First-principles data

vacancy-ordered double perovskite cesium hexaiodotellurate(IV), [111] axis strained uniaxially by +1% / GGA-PBEsol / computed direct gap Eg,dir 1.515 eV
Zn6SSe5 (Cm, no. 8) / PET-OMAD-S+D3(BJ) (machine-learned potential) / bulk modulus B 70 GPa
Ca3Ag3SbPAs (P-6, no. 174) / SevenNet-0 (machine-learned potential) / cell volume per atom 22 Å³ per atom
zinc-blende cadmium(II) sulfide, [111] axis strained uniaxially by -0.75% / revPBE+D3 / frequency of the lowest Γ-point optical mode (negative values denote imaginary frequencies) 248.9 cm⁻¹
copper cobalt tin sulphide (Cu2CoSnS4) (Fmm2, no. 42), [001] axis strained uniaxially by +1% / GGA-PBEsol / maximum atom-resolved spin moment 1.823 μ_B / E(ε) − E(0) 0.231 meV per atom / axial stress under uniaxial loading (tensile positive) 0.508 GPa
Pb2BiTaO6 (Amm2, no. 38) / HSE06@PBE / computed direct gap Eg,dir 2.804 eV
BiSbSTe2, sheet / HSE / computed band gap Eg 1.2 eV
Na2Zn2SiSe (P4mm, no. 99) / GGA-PBEsol / formation energy per atom -0.3 eV/atom